First-principles data

1. 2H-molybdenum disulfide, Cl in an interstitial position: r2SCAN+rVV10 nearest-neighbour Cl–S distance, charge state +1 1.91 Å, nearest-neighbour Cl–S distance, charge state -1 2.61 Å